Simulation summary

Within optB88-vdW, a two-dimensional structure of 3R-S2W (layer count 1) is found to have an energy of cleavage of 0.4 J m-2.